alpha-Ga₂O₃
functional: MS2
remark: doubtful: it includes the strain energy of another functional's geometry
energy relative to the C2/m phase: -46.04 meV atom⁻¹